First-principles data

BLYP predicts that Sb substituting for Se (site 2 of 3) in a sheet of CuNb2Se6 (1 in 18) has an electronic density of states near the Fermi level (within about 0.4 eV) of 0.425 states/eV per atom.
PBEsol gives a P_N center (4-fold site) in N₅Nb₄ [I4/m, no. 87] (doped with 20% phosphorus) an electronic density of states near the Fermi level (within about 0.4 eV) of 0.447 states/eV per atom.
r²SCAN predicts that a neutral Te vacancy (site 2 of 2) in La8Ge3AsTe4 [R-3m] (32-atom cell) has an electronic density of states near the Fermi level (within about 0.4 eV) of 0.373 states/eV per atom.
r²SCAN+SOC predicts that BaGa₅Rh₂ [C2/m, no. 12] has an electronic density of states near the Fermi level (within about 0.4 eV) of 0.434 states/eV per atom.
PBEsol predicts that a Zr_Nb center in FeNb₄P [P4/mcc, no. 124] (1 out of 16) has an electronic density of states near the Fermi level (within about 0.4 eV) of 0.978 states/eV per atom.
r²SCAN predicts that a neutral V_Se center (site 2 of 4) in a sheet of Nb₃ReSe₈ (36-atom supercell) has an electronic density of states near the Fermi level (within about 0.4 eV) of 0.424 states/eV per atom and a net μ_spin per cell of 0.001 μB.
AM05 predicts that La8Sb5Te [I-4] has an electronic density of states near the Fermi level (within about 0.4 eV) of 0.954 states/eV per atom.
HSE06 predicts that a neutral V_Cu center (site 1 of 3) in Cu₃Zn [C2/m, no. 12] (32-atom supercell) has an electronic density of states near the Fermi level (within about 0.4 eV) of 0.204 states/eV per atom.